AgMoO4Rb (P21/m, #11)
functional: r²SCAN shifted to the HSE06 gap
refractive index at 589 nm (nearly perpendicular to the ab plane): 1.84
refractive index at 589 nm (along b): 1.90
refractive index at 589 nm (at 6° from a): 1.96

C10H10CaO8S2 (P-1, #2)
functional: r²SCAN+rVV10 shifted to the HSE06 gap
refractive index at 589 nm (at 9° from a): 1.59
refractive index at 589 nm (at 38° from c): 1.85
refractive index at 589 nm (at 20° from b): 1.94